Computed values

compound	space group	functional	result
rhombohedral ZnCo2Ba2	No. 166	r²SCAN+rVV10	magnetization M 0.75 Bohr magnetons per atom
monoclinic nickel tantalate	No. 12	PBEsol+U	magnetization M 0.22 Bohr magnetons per atom
hexagonal ZnIrLa	No. 187	HSE	density of states within about 0.2 eV of the Fermi energy 0.398 states/eV per atom; average vF 5.012 10⁵ m/s; elastic tensor component C11 124.9 GPa; elastic tensor component C12 147.5 GPa; elastic tensor component C13 61.77 GPa; elastic tensor component C33 109.7 GPa
triclinic Ca2Li2Br3Cl3	No. 1	rev-vdW-DF2	formation enthalpy -2.23 eV atom⁻¹